{"formula": "zinc blende gallium(III) arsenide", "case": "substitutional Sr impurity at the Ga site (Sr_Ga)", "xc": "r2SCAN", "distance from the Sr atom to its nearest neighbour, As (charge 0) [Å]": 2.79, "displacement of the Sr atom from the lattice site (charge 0) [Å]": 1.02, "distance from the Sr atom to its nearest neighbour, As (charge -1) [Å]": 2.81, "displacement of the Sr atom from the lattice site (charge -1) [Å]": 0.96}